Formula  Space group  Case  Functional  E_vac − EF [eV]
Nb5Cu(102) slab  P4/mmm, tetragonal  -  PBEsol  4.1
Ti3CN2(010) slab  Immm, orthorhombic  -  r²SCAN  3.1
MnGaGe(001) slab  P4/nmm, tetragonal  -  r²SCAN  4.8
Ti2Si3(111) slab  Pmmn, orthorhombic  -  r²SCAN  4.4
Heusler Co2ZnGe(110) slab  -  -  r²SCAN  4.8
kotulskite (palladium monotelluride)  P63/mmc, hexagonal  (10-10) surface plane  r²SCAN  4.9
NbV2C2(01-15) slab  R-3m, rhombohedral  -  r²SCAN  4.1
SmGa(100) slab  Fm-3m, cubic  -  r²SCAN  3.8
La9In4(321) slab  I4/m, tetragonal  -  r²SCAN  3.2
MnNiAl2(101) slab  I4/mmm, tetragonal  -  r²SCAN  4.0
V6CoSi(312) slab  Pm-3, cubic  ISPIN = 1  r²SCAN  3.9
MgCu3Au4(116) slab  I4/mmm, tetragonal  -  r²SCAN  4.5